Simulation summary

r2SCAN run on Fe8Zn in I4/mmm finished: on-site magnetic moment m_Zn = -0.10 μB
r2SCAN run on In2MgSr3 in Cmmm finished: free-carrier plasma energy without interband screening = 4.75 eV, unscreened plasma energy (minimum over polarisation directions) = 4.52 eV, lowest-energy plasmon = 9.91 eV, negative of the ratio of the real to the imaginary part of the permittivity at 633 nm = 0.45, total solar absorptance of an opaque surface = 37 %, visible transmittance T_vis at a film thickness of 10 nm = 34 %